DFT results

crystal & space group & theory & result \\
\hline
EuMgCdAs2 & P3m1 & DFT (r2SCAN) & band centre from the Fermi level (filled shells, As 4s) -11.62 eV; electrons per atom (filled shells, As 4p) 4.5; band centre from the Fermi level (filled shells, As 4p) -3.33 eV \\
La4BiSb2Te & P2/m & r2SCAN+rVV10 & band centre from the Fermi level (filled shells, Bi 6p) -2.14 eV; electrons per atom (filled shells, Sb 5s) 1.5; band centre from the Fermi level (filled shells, Sb 5s) -9.15 eV; electrons per atom (filled shells, Sb 5p) 3.7; band centre from the Fermi level (filled shells, Sb 5p) -2.33 eV; electrons per atom (filled shells, Te 5s) 1.6 \\
CsNiUS3 & Cmcm & r2SCAN+rVV10 & band centre from the Fermi level (filled shells, U 5f) -1.02 eV; electrons per atom (filled shells, S 3p) 4.6; band centre from the Fermi level (filled shells, S 3p) -3.69 eV \\
La6As3PS2 & C2/m & r2SCAN+rVV10 & band centre from the Fermi level (filled shells, As 4p) -2.39 eV; electrons per atom (filled shells, P 3p) 3.8; band centre from the Fermi level (filled shells, P 3p) -2.46 eV; electrons per atom (filled shells, S 3p) 4.6; band centre from the Fermi level (filled shells, S 3p) -4.35 eV \\
La2Co3RuAs4 & P-4m2 & DFT (r2SCAN) & band centre from the Fermi level (filled shells, Ru 4d) -2.41 eV; electrons per atom (filled shells, As 4s) 1.5; band centre from the Fermi level (filled shells, As 4s) -11.74 eV; electrons per atom (filled shells, As 4p) 3.6; band centre from the Fermi level (filled shells, As 4p) -4.18 eV \\
Rb2MgU2S6 & C2/m & r2SCAN+rVV10 & band centre from the Fermi level (filled shells, S 3p) -3.20 eV \\
Y2CrTcSi2C & Cm & DFT (r2SCAN) & band centre from the Fermi level (filled shells, Si 3p) -3.12 eV; electrons per atom (filled shells, C 2p) 3.2; band centre from the Fermi level (filled shells, C 2p) -3.57 eV \\
KLuAgTe3 & P21/m & r2SCAN+rVV10 & band centre from the Fermi level (filled shells, Lu 4f) -4.53 eV; electrons per atom (filled shells, Te 5s) 1.8; band centre from the Fermi level (filled shells, Te 5s) -10.36 eV; electrons per atom (filled shells, Te 5p) 4.6; band centre from the Fermi level (filled shells, Te 5p) -1.71 eV \\